Computed values

amorphous Si2N2O, reaction Si-O + HBr → Si-Br + H-O of one molecule with one Si-O bond, at one 1.64 Å bond picked as typical, with the attacked Si bonded to 1 O and 3 N, and the leaving O to 2 Si at an angle of 126° to the bond | PBE0-D3(BJ) on r2SCAN+rVV10 geometries (remark: a learned potential made the glass) | calculated Eg(Γ) before the molecule arrives 5.91 eV | calculated Γ–Γ gap of the periodic cell at the reactant-complex geometry 5.89 eV | calculated cell bandgap at the Γ point after the reaction 5.98 eV
the aqueous cleavage of the Si-O bond of SiF3-OSiH3 (a cluster model of SiO2) by NH2O⁻, 3 further explicit waters, etchant at 1 mol/L, associative path | PBE0-D3(BJ)/SMD//B3LYP-D4 (remark: this method missed its lab check; the change with temperature is unreliable) | common logarithm of the transition-state theory (TST) rate per bond per second in 1 molar etchant at 80 °C 4.3
elementary step SiF4* → SiF3* + F* on Si-covered Mo(110) with 14.3 preadsorbed Si atoms per nm², surface cell area 1.12 nm² | optB88-vdW//rev-vdW-DF2 (remark: not checked against measurements) | energy change of the surface reaction, each species adsorbed on its own -0.16 eV
bare Ru(0001), reaction HfCp2Cl2 → Hf(C5H5)2Cl* + Cl* (HfCp2Cl2 = dichlorobis(cyclopentadienyl)hafnium), 1.01 nm² cell, gas at 10 Pa | transition-state theory on r2SCAN+rVV10 (remark: this method missed its lab check on sticking probabilities; a higher saddle may lie on the way; other bonds change too) | base-10 logarithm of the per-site net rate in s⁻¹ at 150 °C, assuming no competing reactions 4.1 | base-10 logarithm of the per-site net rate in s⁻¹ at 250 °C, assuming no competing reactions 4.1 | base-10 logarithm of the per-site net rate in s⁻¹ at 350 °C, assuming no competing reactions 4.0 | base-10 logarithm of the per-site net rate in s⁻¹ at 450 °C, assuming no competing reactions 3.8